Computed values

transition-state theory on rev-vdW-DF2//r2SCAN+rVV10 (no better than guessing on published processes) run on bare Cu(111) versus methylated amorphous SiO2 (a model of SiOCH), with 2.8 Si-CH3 and 1.4 OH per nm², initial uptake of RuO4 after the inhibitor pyrrole (100 Pa; a full layer wherever it stays), P_prec = 10 Pa (remark: this method missed its lab check on sticking probabilities; first steps on ideal surfaces, not a film's selectivity; one patch of a glass that a learned potential made; the slab may have a lower form; this approach missed its lab check on selectivity; uptake on Cu(111) is rough; uptake on SiOCH may be too low) finished: log10 of the uptake rate on Cu(111) over that on SiOCH (150 °C) = 13.8, log10 of the uptake rate on Cu(111) over that on SiOCH (250 °C) = 11.9, log10 of the uptake rate on Cu(111) over that on SiOCH (350 °C) = 10.6